Simulation summary

At the PET-OMAD-S (machine-learned potential) level, HfCu [R-3m] shows a shear modulus (Hill average) of 29.54 GPa, a Young's modulus (Hill average) of 81.11 GPa, an energy relative to the Cm structure of 287.2 meV/atom, a Poisson's ratio (Hill average) of 0.373, a longitudinal speed of sound in a polycrystal of 3.519 km/s and a transverse speed of sound in a polycrystal of 1.584 km/s. At the DFT-LDA level, a nanosheet of TiSeTe shows an ionization potential of 5.48 eV. At the rigid-ion Morse (force field) level, Zn2SnGeO6 [R3] shows a bulk modulus of 210 GPa. At the GGA-PBE level, ScTiInC [P-6m2] (remark: doubtful: it includes the strain energy of another functional's geometry) shows a formation energy of -0.62 eV/atom. According to r2SCAN meta-GGA, ZrVC2 [R-3m] (-3.6% uniaxial strain along [11-20]) has a density of states within about 0.2 eV of the Fermi level of 0.424 states/eV per atom and a mean Fermi velocity of 4.226 10⁵ m/s. According to MACE-MPA-0 (machine-learned potential), ordered Cs0.5Na0.5I [P-3m1] has a formation energy of -1.50 eV/atom. According to PET-MAD-S 1.6 (machine-learned potential), MoSi2C3 [P3m1] has a bulk modulus of 210 GPa. According to optB88-vdW, LaIrP [I4_1md] (-1.5% biaxial strain in the (110) plane) has a density of states within about 0.2 eV of the Fermi level of 0.652 states/eV per atom. At the DFT-LDA level, ordered W0.8Mo0.2C [Cm] shows a density of states within about 0.2 eV of the Fermi level of 0.167 states/eV per atom. At the GGA-PBEsol level, KCuAgI3 [Pmm2] shows a lowest optical phonon at the zone centre (negative if imaginary) of 29.66 cm⁻¹. According to rVV10, ordered W0.75Mo0.25Se2 [P-6m2] has an elastic constant C33 of 55.89 GPa and an elastic constant C44 of 14.33 GPa. At the GGA-PBE level, Sn2Ge3SiN8 [C2] (+2.4% biaxial strain in the (001) plane) shows an electron effective mass of 0.15 m_e. At the GGA-PBEsol level, Al2CS [R3m] (+1% uniaxial strain along [1-100], other dimensions held) shows a lowest optical phonon at the zone centre (negative if imaginary) of 143.4 cm⁻¹. According to PET-OMAD-S (machine-learned potential), ScTaInC [P6_3mc] has a volume of 16.2 Å³/atom. Experiment gives unstrained LaAlO3 (amorphous) a band gap of 5.6 eV. At the HSE06 hybrid DFT level, cubic LaAlO3 (-1.5% uniaxial strain along [111]) shows a computed band gap of 4.87 eV. According to GGA-PBE, W2MoO9 [Cmmm] (+0.8% uniaxial strain along [001]) has a lattice constant a of 7.455 Å, a lattice constant b of 12.88 Å, a lattice constant c of 3.860 Å, a density of 5.443 g/cm³, a mean distance to the nearest neighbour of 1.918 Å and a shortest distance from Mo to its first shell of neighbours of 1.911 Å.